PBEsol predicts that La<sub>2</sub>CoO<sub>4</sub> in Cmce has a density of states within about 0.4 eV of the Fermi level of 0.334 states/eV per atom, a spin polarisation near the Fermi level of -59.35 % and a largest spin moment on one atom of 1.394 μB. As measured, it has an ordered moment of 2.9 μB (for Co). r²SCAN+D3(BJ) predicts that V2MoSe6 in P1 (P1 order) has a density of states within about 0.4 eV of the Fermi level of 0.432 states/eV per atom and an energy relative to the C2/m order of 1.455 meV/atom. PBEsol predicts that Cr3Te2Se2 in C2/m (spins alternating (010) planes) has a density of states within about 0.4 eV of the Fermi level of 0.532 states/eV per atom, a largest spin moment on one atom of 2.861 μB and an energy relative to the ferromagnetic start of -65.13 meV per Cr atom. PBEsol gives InNaO in Pmmm (2.5 GPa) a density of states within about 0.4 eV of the Fermi level of 0.226 states/eV per atom. HSE06 predicts that Rh10SnGe5 in Pm (+3% biaxial strain in the (001) plane, other dimensions held) has a density of states within about 0.4 eV of the Fermi level of 0.399 states/eV per atom. PBEsol gives Fe<sub>2</sub>Ni<sub>9</sub>As in P4/mmm a density of states within about 0.4 eV of the Fermi level of 0.900 states/eV per atom, a spin polarisation near the Fermi level of -45.78 %, a largest spin moment on one atom of 2.876 μB, a magnetocrystalline anisotropy (positive for an easy axis) of 0.007 meV/atom, a magnetocrystalline anisotropy per volume (positive for an easy axis) of 0.111 MJ/m³ and an orbital moment of the most magnetic element of 0.053 μB. rev-vdW-DF2 predicts that TaTi<sub>4</sub>S<sub>7</sub>Se<sub>3</sub> in P3m1 has a density of states within about 0.4 eV of the Fermi level of 0.364 states/eV per atom. MGGAC gives FePt3Ni12 in P4/mmm (at 8 GPa) a density of states within about 0.4 eV of the Fermi level of 0.907 states/eV per atom, a spin polarisation near the Fermi level of -67.82 % and a largest spin moment on one atom of 3.167 μB. N12 predicts that Sc<sub>6</sub>Bi<sub>2</sub>SbTe<sub>3</sub> in C2/m has a density of states within about 0.4 eV of the Fermi level of 0.604 states/eV per atom. HSE06+D3(BJ) predicts that TaSe5 in Cmcm has a density of states within about 0.4 eV of the Fermi level of 0.252 states/eV per atom. rev-vdW-DF2 predicts that Mo<sub>3</sub>VS<sub>2</sub>Se<sub>6</sub> in P3m1 (cell parameters taken from Hf<sub>3</sub>VS<sub>2</sub>Se<sub>6</sub>) has a density of states within about 0.4 eV of the Fermi level of 0.852 states/eV per atom, a spin polarisation near the Fermi level of 23.22 % and a largest spin moment on one atom of 1.316 μB. PBEsol predicts that Lu<sub>6</sub>O<sub>3</sub>N<sub>2</sub> in C2/m has a density of states within about 0.4 eV of the Fermi level of 0.319 states/eV per atom, a shear modulus (Hill average) of 96.10 GPa, a Young's modulus (Hill average) of 238.6 GPa, a Poisson's ratio (Hill average) of 0.241, a longitudinal speed of sound in a polycrystal of 4.812 km/s and a transverse speed of sound in a polycrystal of 2.810 km/s. r2SCAN predicts that ScTiCu<sub>2</sub>Si<sub>2</sub> in P2<sub>1</sub>/m (cell parameters taken from ZrScCu<sub>2</sub>Si<sub>2</sub>) has a density of states within about 0.4 eV of the Fermi level of 0.505 states/eV per atom. PBEsol+D3 predicts that Cu3AsTe4 in Pmn21 (+1.5% biaxial strain in the (001) plane, other dimensions held) has a density of states within about 0.4 eV of the Fermi level of 0.522 states/eV per atom. BEEF-vdW gives CoNiPt<sub>2</sub> in Pmmm (Pmmm atomic arrangement with 17% mixed pairs) a density of states within about 0.4 eV of the Fermi level of 1.251 states/eV per atom, a spin polarisation near the Fermi level of -47.87 % and a largest spin moment on one atom of 1.874 μB. PBEsol predicts that Sr<sub>3</sub>Pd<sub>3</sub>Ga<sub>2</sub>Sn in Ima2 has a density of states within about 0.4 eV of the Fermi level of 0.497 states/eV per atom and an energy relative to the Amm2 order of -0.945 meV/atom. TASK gives Ni<sub>4</sub>AgPdSn<sub>8</sub> in C2/m (-3% biaxial strain parallel to (001)) a density of states within about 0.4 eV of the Fermi level of 0.306 states/eV per atom. PBEsol+SOC gives Sn<sub>5</sub>Ge<sub>10</sub>Pb in P3m1 (+2% biaxial strain parallel to (0001)) a density of states within about 0.4 eV of the Fermi level of 0.140 states/eV per atom. r²SCAN+D3(BJ) predicts that V4Se7S in P3m1 (spins alternating (0001) planes) has a density of states within about 0.4 eV of the Fermi level of 0.467 states/eV per atom, a largest spin moment on one atom of 1.268 μB and an energy relative to the ferromagnetic start of 6.18 meV per V atom. HISS gives Ba<sub>6</sub>Bi<sub>3</sub>N<sub>2</sub> in I4/mmm (+2% strain applied along the [110] axis) (remark: doubtful: it relaxed to a cell whose proportions differ from the given one's by over 8%) a density of states within about 0.4 eV of the Fermi level of 0.453 states/eV per atom, an energy relative to the unstrained cell of 1.956 meV/atom and a uniaxial stress, positive in tension of 0.890 GPa. PBEsol predicts that Pd<sub>2</sub>AlSn in P2<sub>1</sub>/c (-0.8% strain applied along the [001] axis) has a density of states within about 0.4 eV of the Fermi level of 0.278 states/eV per atom, an energy relative to the unstrained cell of 0.260 meV/atom and a uniaxial stress, positive in tension of -0.777 GPa. PBEsol gives LiScPdGe in P-43m a density of states within about 0.4 eV of the Fermi level of 0.460 states/eV per atom. mBEEF predicts that ordered Mg<sub>6</sub>AgAl<sub>0.5</sub>Ga<sub>0.5</sub> in Cmmm (+0.5% biaxial strain parallel to (001)) has a density of states within about 0.4 eV of the Fermi level of 0.370 states/eV per atom. PBEsol gives GeSi<sub>4</sub>C<sub>2</sub> in R3m (+1% biaxial strain parallel to (0001)) a density of states within about 0.4 eV of the Fermi level of 0.198 states/eV per atom, an energy relative to the unstrained cell of 0.888 meV/atom and a mean in-plane stress, positive in tension of 1.306 GPa.